{"formula": "N2_i molecule in a-In-Ga-Zn-O at an In:Ga:Zn atomic ratio of 3:1:1", "case": "EF = EC, N2 gas reference, site bordering a void, molecular N2 for q = 0, one N without metal bonds, the other with N–In bond length 2.59 Å", "xc": "DD-PBE0", "remark": "a learned potential made the glass; not checked against measurements; without dispersion; one site in one model", "formation energy (charge 0) [eV]": 1.68}
{"formula": "O vacancy near the amorphous SiO2/amorphous InGaZnO4 interface (model 2)", "case": "distance to interface 1 = 4.4 Å, in a-SiO2, Si coordination number 2, EF − E_VBM(a-InGaZnO4) = 0, μ from the O2 molecule", "xc": "HISS", "remark": "one site in one model; not checked against measurements", "formation energy (charge +1) [eV]": 4.34, "formation energy (charge 0) [eV]": 6.32}
{"formula": "CHCHCCCHCHCC* on Al/Ir-terminated IrAl(110)", "xc": "r2SCAN+rVV10//rev-vdW-DF2", "remark": "the same calculation in rev-vdW-DF2 missed its lab check", "formation energy (against CH4(g) and H2(g)) [eV]": 11.11}
{"formula": "CH3N(CH3)CH2CH2NCH3 adsorbed on Si-terminated CoSi2(111)", "xc": "optB88-vdW//rev-vdW-DF2", "remark": "the same calculation in rev-vdW-DF2 missed its lab check", "formation energy (against CH4(g), NH3(g) and H2(g)) [eV]": 3.33}
{"formula": "Mo/N-terminated β-Mo2N(001) with adsorbed CH3NH", "xc": "optB88-vdW//rev-vdW-DF2", "remark": "the same calculation in rev-vdW-DF2 missed its lab check", "formation energy (against CH4(g), NH3(g) and H2(g)) [eV]": -0.23}
{"formula": "O vacancy near the amorphous ZrO2/amorphous SiO2 interface", "case": "5.6 Å deep in amorphous ZrO2 measured from interface 1, site bonded to 3 Zr atoms, Fermi level at its own VBM, O2 molecules as reservoir", "xc": "HISS", "remark": "one site in one model; a lower structure may be missing; not checked against measurements", "formation energy (charge +2) [eV]": -3.17}
{"formula": "O vacancy near an interface of the HfO2/SiO2/Si(001) stack", "case": "2.1 Å into the amorphous SiO2 from interface 2, the first interface of SiO2 with HfO2, at a site bonded to 2 Si, Fermi level at the VBM of Si, against O2 molecules", "xc": "r²SCAN", "remark": "one site in one model; includes a wider rearrangement of the stack; not converged with the cell's size; not checked against measurements", "formation energy (charge +1) [eV]": 6.22}
{"formula": "HCO on Si-terminated tetragonal WSi2(112)", "xc": "optB88-vdW//rev-vdW-DF2", "remark": "the same calculation in rev-vdW-DF2 missed its lab check", "formation energy (against CH4(g), H2O(g) and H2(g)) [eV]": 1.12}